[r2SCAN meta-GGA] Zr5ScLiS8 (P31, trigonal): mass density = 4.56 g/cc, decomposition energy ΔEd (compound minus competing phases) = 16 meV per atom, atomization energy per atom = 5.72 eV atom⁻¹, total DOS at the Fermi energy = 0.08 per eV per atom
[r2SCAN meta-GGA] CaNbO3 (R3c): mass density = 4.84 g/cc, decomposition energy ΔEd (compound minus competing phases) = 84 meV per atom, atomization energy per atom = 6.44 eV atom⁻¹, total DOS at the Fermi energy = 0.32 per eV per atom
[r2SCAN meta-GGA] Ni4Ta4Ba (Cmme, orthorhombic), treated as non-magnetic: mass density = 9.71 g/cc, atomization energy per atom = 5.98 eV atom⁻¹, total DOS at the Fermi energy = 0.885 per eV per atom
[DFT-LDA] V6Rh7Bi7 (R3): mass density = 10.66 g/cc, total DOS at the Fermi energy = 0.64 per eV per atom
[r2SCAN meta-GGA] Au7Fe2Nb (P4/mmm, tetragonal): mass density = 15.72 g/cc, decomposition energy ΔEd (compound minus competing phases) = 109 meV per atom, atomization energy per atom = 3.91 eV atom⁻¹, total DOS at the Fermi energy = 0.69 per eV per atom
[r2SCAN+rVV10] W2SnZrN6 (C2/c, monoclinic): mass density = 7.50 g/cc, decomposition energy ΔEd (compound minus competing phases) = 112 meV per atom, atomization energy per atom = 6.15 eV atom⁻¹
[r2SCAN meta-GGA] CaSn(CO3)2 (P63/mmc): mass density = 3.42 g/cc, decomposition energy ΔEd (compound minus competing phases) = 210 meV per atom, atomization energy per atom = 5.53 eV atom⁻¹
[r2SCAN meta-GGA] MoLa2O5 (Pnma, orthorhombic): mass density = 5.87 g/cc, atomization energy per atom = 6.54 eV atom⁻¹
[r2SCAN meta-GGA] Ta3N4 (Cmcm, orthorhombic): mass density = 13.13 g/cc, decomposition energy ΔEd (compound minus competing phases) = 117 meV per atom, atomization energy per atom = 7.34 eV atom⁻¹, total DOS at the Fermi energy = 0.29 per eV per atom
[r2SCAN+rVV10] VMn2S4 (P2/m, monoclinic): mass density = 3.97 g/cc, decomposition energy ΔEd (compound minus competing phases) = 15 meV per atom, atomization energy per atom = 4.53 eV atom⁻¹, total DOS at the Fermi energy = 0.16 per eV per atom
[r2SCAN+rVV10] Sn2TeO6 (C2/c, monoclinic), treated as non-magnetic: mass density = 6.99 g/cc, atomization energy per atom = 4.54 eV atom⁻¹
[r2SCAN meta-GGA] Zn3Ag2O4 (R-3m, rhombohedral): mass density = 6.09 g/cc, decomposition energy ΔEd (compound minus competing phases) = 180 meV per atom, atomization energy per atom = 3.35 eV atom⁻¹
[r2SCAN meta-GGA] SrCuC (P-1): mass density = 4.82 g/cc, decomposition energy ΔEd (compound minus competing phases) = 70 meV per atom, atomization energy per atom = 4.49 eV atom⁻¹, total DOS at the Fermi energy = 0.16 per eV per atom
[r2SCAN meta-GGA] AlNbZr (P2/m, monoclinic): mass density = 6.28 g/cc, decomposition energy ΔEd (compound minus competing phases) = 47 meV per atom, atomization energy per atom = 5.58 eV atom⁻¹, total DOS at the Fermi energy = 0.93 per eV per atom
[DFT (PBEsol)] BePt4Pd6Co4 (I4/mmm, tetragonal): mass density = 13.98 g/cc, decomposition energy ΔEd (compound minus competing phases) = 31 meV per atom, total DOS at the Fermi energy = 0.93 per eV per atom
[r2SCAN meta-GGA] Ga2Co (P4/mmm, tetragonal): mass density = 7.85 g/cc, atomization energy per atom = 3.63 eV atom⁻¹, total DOS at the Fermi energy = 0.324 per eV per atom